Computed values

Q: What does HSE06 give for one F atom replacing one O atom in a-In<sub>2</sub>O<sub>3</sub> (O site whose first shell was In at 2.13, 2.14, 2.31 and 2.34 Å, electron chemical potential at the CBM, atomic chemical potentials set by ½F<sub>2</sub> and ½O<sub>2</sub>) (remark: a learned potential made the glass; not checked against measurements; one site in one model)?
A: The E<sub>form</sub>, charge state +1 is -1.19 eV.

Task: estimate the r2SCAN result for Cl on O's site in amorphous In-Ga-Zn oxide (In:Ga:Zn = 3:2:1) (at an O site originally bonded to Zn at 2.01 Å, In at 2.04 Å, In at 2.10 Å, Fermi level at the conduction band minimum, against ½Cl2 and ½O2) (remark: a learned potential made the glass; not checked against measurements; one site in one model).
Answer: E<sub>form</sub>, charge state +1 0.71 eV

Q: What does r2SCAN+rVV10//rev-vdW-DF2 give for CH adsorbed on Si-terminated ZrSi2(021) (axes c < a < b) (remark: the same calculation in rev-vdW-DF2 missed its lab check)?
A: The energy of formation from CH<sub>4</sub>(g) and H<sub>2</sub>(g) is 0.73 eV.

Task: estimate the r2SCAN+rVV10//rev-vdW-DF2 result for NH2 adsorbed on Ni(111) (remark: the same calculation in rev-vdW-DF2 missed its lab check).
Answer: energy of formation from NH<sub>3</sub>(g) and H<sub>2</sub>(g) -0.50 eV

Q: What does HSE06 give for nitrogen substituting for oxygen in amorphous indium gallium zinc oxide (In:Ga:Zn = 4:2:3) (nearest neighbors of the original O atom: Ga (1.88 Å), Zn (2.05 Å), Zn (2.06 Å), In (2.41 Å), E<sub>F</sub> = E<sub>C</sub>, vs. ½N<sub>2</sub> and ½O<sub>2</sub>) (remark: a learned potential made the glass; not checked against measurements, and a related check on crystals missed; one site in one model)?
A: The E<sub>form</sub>, charge state +1 is 5.53 eV and the E<sub>form</sub>, charge state -1 is 3.30 eV.

Task: estimate the optB88-vdW//rev-vdW-DF2 result for RhCl adsorbed on CO-precovered Rh(111) with 6.0 CO per nm² (surface cell area 1.01 nm²) (remark: the same calculation in rev-vdW-DF2 missed its lab check on clean surfaces).
Answer: formation energy w.r.t. Rh(s) + HCl(g) + H<sub>2</sub>(g) -0.02 eV and change in adsorption energy relative to the clean surface (positive = weaker binding) -0.14 eV

Q: What does r2SCAN give for a-In-Ga-O (In:Ga = 1:1) containing an O_i defect (Fermi level at the CBM, chemical potential set by ½O<sub>2</sub>, site forming a peroxide-type O–O dimer in the 0 charge state, one atom with bond lengths of 2.00 Å to Ga and 2.16 Å to In, the other 2.22, 2.34 and 2.53 Å to In) (remark: a learned potential made the glass; not checked against measurements, and a related check on crystals missed; a single hole may be bound too weakly; one site in one model)?
A: The E<sub>form</sub>, charge state -1 is 0.46 eV.

Q: What does RPBE//rev-vdW-DF2 give for adsorbed BH<sub>2</sub> on Mo(110) with preadsorbed F at 10.7 atoms/nm² (surface cell area 1.12 nm²) (remark: the same calculation in rev-vdW-DF2 missed its lab check on clean surfaces; the layer rearranges into a higher form than its reference, and a lower one may exist; the layer has a lower arrangement that the search missed)?
A: The energy of formation from BH<sub>3</sub>(g) and H<sub>2</sub>(g) is -1.90 eV and the change in adsorption energy relative to the clean surface (positive = weaker binding) is 0.16 eV.

Q: What does HSE06 give for F-doped amorphous Ga-Zn-O (one F_O, Ga:Zn = 5:1) (relative to half a molecule each of F<sub>2</sub> and O<sub>2</sub>, electron chemical potential at the CBM, O site with original nearest neighbours Ga at 1.80, 1.83 Å and Zn at 2.03 Å) (remark: a learned potential made the glass; not checked against measurements; one site in one model; the ion has left its site, so it's more like an interstitial near a neutral vacancy)?
A: The E<sub>form</sub>, charge state -1 is -0.09 eV.

Q: What does optB88-vdW//rev-vdW-DF2 give for AlH(MeCp) adsorbed on Al/Sc-terminated Al3Sc(111) (remark: the same calculation in rev-vdW-DF2 missed its lab check)?
A: The formation energy w.r.t. Al(s) + CH<sub>4</sub>(g) + H<sub>2</sub>(g) is 4.94 eV.

Q: What does RPBE//rev-vdW-DF2 give for CHNH2 adsorbed on Al-terminated RuAl(100) (remark: the same calculation in rev-vdW-DF2 missed its lab check)?
A: The formation energy w.r.t. CH<sub>4</sub>(g) + NH<sub>3</sub>(g) + H<sub>2</sub>(g) is 2.22 eV.

Q: What does r2SCAN+rVV10//rev-vdW-DF2 give for cyclo[CCCHCH(O)CHCH] adsorbed on Ru(10-15) (remark: the same calculation in rev-vdW-DF2 missed its lab check)?
A: The formation energy w.r.t. H<sub>2</sub>O(g) + CH<sub>4</sub>(g) + H<sub>2</sub>(g) is 6.26 eV.